Computed values

Formula	Symmetry	Theory	Formation energy per atom [eV per atom]
Rb$_{2}$InScSe$_{4}$	I$\bar{4}$2m, #121	AM05	-1.27